* ordered ZnSn0.5Si0.5O3 (space group R3), -1.2% (0001) biaxial strain: DFT (r2SCAN) (remark: doubtful) directionally averaged hole effective mass (harmonic mean) 1.917 m0
* K2S2O4ClF (space group Pm), -1% uniaxial strain along [100]: DFT (PBEsol) (remark: doubtful) directionally averaged hole effective mass (harmonic mean) 0.623 m0
* ordered Al0.5Ga0.5Sb (space group P3m1): DFT-LDA (remark: doubtful: the gap is so narrow that the bands may be inverted) directionally averaged hole effective mass (harmonic mean) 0.090 m0
* 4H-ZnS (space group P63mc), +1.5% biaxial strain in the (0001) plane: DFT (PBEsol) directionally averaged hole effective mass (harmonic mean) 0.389 m0, strain-induced change in total energy 3.888 meV per atom, mean biaxial stress (tension positive) 2.274 GPa; vs expt.: unstrained ZnS (phase not stated): hole mass = 0.59 m_e
* ordered Sn0.25Ge0.5Si0.25O2 (space group Immm), uniaxial ε_[001] = +4.5%, ε_⊥ = 0: PBE+D3 directionally averaged hole effective mass (harmonic mean) 1.474 m0
* LiBiZr2O6 (space group P4/mmm): mBJ (remark: doubtful) directionally averaged hole effective mass (harmonic mean) 1.944 m0
* SiO2 (space group Pccn), +1% biaxial strain in the (100) plane: DFT (PBEsol) directionally averaged hole effective mass (harmonic mean) 2.419 m0, strain-induced change in total energy 1.530 meV per atom, mean biaxial stress (tension positive) 1.909 GPa
* ordered Zr0.5Ti0.5O2 (space group Pmmm), +2% uniaxial deformation along [001]: DFT (r2SCAN) directionally averaged hole effective mass (harmonic mean) 2.494 m0, strain-induced change in total energy 5.192 meV per atom, uniaxial stress σ (positive in tension) 7.322 GPa
* ordered Hf0.4Zr0.6O2 (space group C2/m): DFT (PBE) (remark: doubtful) directionally averaged hole effective mass (harmonic mean) 0.717 m0
* HfZnSi2O7 (space group C2): DFT-LDA directionally averaged hole effective mass (harmonic mean) 2.748 m0
* Al2LaBO6 (space group R32): DFT (PBEsol) (remark: doubtful) directionally averaged hole effective mass (harmonic mean) 1.584 m0
* Ti2LaLiO6 (space group I-42m): DFT (PBEsol) (remark: doubtful) directionally averaged hole effective mass (harmonic mean) 2.282 m0